Computed values

At the DFT (r2SCAN) level, a (0001)-oriented surface of Cs1 Cu3 O2 (space group P-3m1, No. 164) (remark: may be polar) shows a surface energy γ of 0.7 J m-2.